At the AM05 level, monoclinic Bi2S5Sr2 (C2/m, monoclinic) shows a hole effective mass mh* harmonically averaged over directions of 0.289 m0.

At the DFT-HSE06 level, tetragonal AgCu2 (I4/mmm, tetragonal) shows a theoretical band gap of 0.00 eV.